Calculated properties

| Compound | Symmetry | Functional | Remark | Bulk modulus [GPa] |
|---|---|---|---|---|
| Ti-Cu-Ni compound TiCu2Ni3 | Imm2, no. 44 | PBEsol | - | 194 |
| BaGa2Te4 (barium gallium telluride) | Cccm, no. 66 | PBEsol | - | 24 |
| LaMn3Ge2 (lanthanum manganese germanide) | P63/mmc, no. 194 | r2SCAN | doubtful | 65 |
| BaPt2As2 (barium platinum arsenide) | I4/mmm, no. 139 | MACE-MPA-0 (machine-learned potential) | - | 87 |
| Ag-Cu compound AgCu2 | P3112, no. 151 | MACE-MPA-0 (machine-learned potential) | - | 112 |
| ZrNiGe half-Heusler | - | r2SCAN | - | 149 |
| Hg2Zn3Se2Te3 | R3m | Stillinger-Weber (force field) | - | 53 |
| Li2PdI6 (lithium palladium iodide) | P-31m, no. 162 | rVV10 | - | 16 |
| Hf3TiS2Se6 | C2, no. 5 | PET-OMAD-S+D3(BJ) (machine-learned potential) | - | 45 |
| Ti2Co2NiSi4 (titanium cobalt nickel silicide) | P-3m1, no. 164 | HSE06 | - | 178 |
| La-Ag-Sn compound La8AgSn2 | C2/m, no. 12 | PET-MAD-S 1.6 (machine-learned potential) | doubtful: it relaxed to a cell whose proportions differ from the given one's by over 8% | 40 |
| Ta-V-Mo compound Ta2VMo3 | R-3m, no. 166 | PBEsol | - | 243 |
| Zr3TiB2 | Cm | r2SCAN | - | 132 |
| Fe-Ir compound FeIr2 | P-3m1, no. 164 | PBEsol | - | 304 |
| Ca2SiSe4 | Cmmm, no. 65 | PBEsol | - | 43 |
| Co-Zn-Ga compound Co2Zn2Ga | P4/mbm, no. 127 | r2SCAN | - | 147 |
| CrW5Os2S8 (chromium tungsten osmium sulfide) | P1, no. 1 | MACE-MPA-0 (machine-learned potential) | - | 146 |
| Al2SiSe | I-42d, no. 122 | r2SCAN | - | 66 |
| Ti2ZrCoRh2 | I4mm | MACE-MPA-0 (machine-learned potential) | - | 163 |
| Mn5BeTe6 (manganese beryllium telluride) | Cm, no. 8 | MACE-MPA-0 (machine-learned potential) | not the ground state | 43 |
| Cd4SeTe3 | Amm2, no. 38 | PBEsol | - | 44 |
| HfTiN2 (hafnium titanium nitride) | P-3m1, no. 164 | PET-MAD-S 1.6 (machine-learned potential) | - | 242 |
| Ca-Mg-Rh compound Ca8Mg2Rh | C2/m, no. 12 | PET-MAD-S 1.6 (machine-learned potential) | - | 25 |
| MoCrP4 (molybdenum chromium phosphide) | Cm, no. 8 | PET-OMat-S (machine-learned potential) | - | 158 |